* As5PSn6 (Cm): SCAN+rVV10 energy of mixing ΔE_mix (reference states: SnP and SnAs, both in space group C2/m) 2.643 meV atom⁻¹